First-principles data

Crystal  Space group  Theory  Result
La$_{2}$Pt intermetallic  I4/mcm  PBEsol  C$_{33}$ 59.38 GPa; C$_{44}$ 12.59 GPa; Drude plasma energy ħω_p averaged over directions 3.383 eV; ħω_p,ab 3.011 eV; ω$_{p}$ ∥ c 4.026 eV; ⟨ρλ⟩ (orientational average) 16.44 10⁻¹⁶ Ω m²
strontium aluminum nitride (SrAlN)  P4/nmm  PBEsol  C$_{33}$ 185.7 GPa; C$_{44}$ 38.76 GPa; ν$_{VRH}$ 0.256; aggregate compressional wave velocity V$_{P}$ 5.717 km/s; v$_{t}$ (polycrystal) 3.276 km/s; elastic Debye temperature θ$_{D}$ 411.6 K
Pd$_{2}$Ag$_{2}$Zn intermetallic  I4/mmm  PBEsol  C$_{33}$ 174.7 GPa; C$_{44}$ 78.67 GPa; ν$_{VRH}$ 0.348; aggregate compressional wave velocity V$_{P}$ 4.449 km/s; v$_{t}$ (polycrystal) 2.150 km/s; elastic Debye temperature θ$_{D}$ 291.6 K
Ta2Nb3W  R-3m  PBEsol  C$_{33}$ 316.7 GPa; C$_{44}$ 79.42 GPa; ν$_{VRH}$ 0.341; aggregate compressional wave velocity V$_{P}$ 4.932 km/s; v$_{t}$ (polycrystal) 2.423 km/s; elastic Debye temperature θ$_{D}$ 309.9 K
CaZr$_{2}$Pt$_{2}$ intermetallic  I4/mmm  PBEsol  C$_{33}$ 148.8 GPa; C$_{44}$ 29.91 GPa; Drude plasma energy ħω_p averaged over directions 3.328 eV; ħω_p,ab 3.163 eV; ω$_{p}$ ∥ c 3.636 eV; ⟨ρλ⟩ (orientational average) 20.51 10⁻¹⁶ Ω m²
copper niobium antimonide (CuNb$_{2}$Sb$_{3}$)  P$\bar{4}$m2  PBEsol  C$_{33}$ 247.1 GPa; C$_{44}$ 86.85 GPa; ν$_{VRH}$ 0.246; aggregate compressional wave velocity V$_{P}$ 5.273 km/s; v$_{t}$ (polycrystal) 3.059 km/s; elastic Debye temperature θ$_{D}$ 376.7 K
TaNbMo2C2  P3m1  PBEsol  C$_{33}$ 490.5 GPa; C$_{44}$ 131.5 GPa; Drude plasma energy ħω_p averaged over directions 5.215 eV; ħω_p,ab 5.043 eV; ω$_{p}$ ∥ c 5.544 eV; ⟨ρλ⟩ (orientational average) 11.41 10⁻¹⁶ Ω m²
sodium calcium lutetium fluoride (NaCaLuF$_{6}$)  P3  PBEsol  C$_{33}$ 153.8 GPa; C$_{44}$ 49.69 GPa; ν$_{VRH}$ 0.272; aggregate compressional wave velocity V$_{P}$ 5.226 km/s; v$_{t}$ (polycrystal) 2.926 km/s; elastic Debye temperature θ$_{D}$ 425.9 K